compound & space group & method & resistivity from phonons at 300 K (in the basal plane) [μΩ cm] & resistivity from phonons at 300 K (along c) [μΩ cm] & electron-phonon coupling constant λ & electrons' mean free path at 300 K [nm] \\
\hline
SnTi$_{2}$Mg & P4/mmm & DFT-r2SCAN & 21.49 & 49.01 & 0.375 & 4.527 \\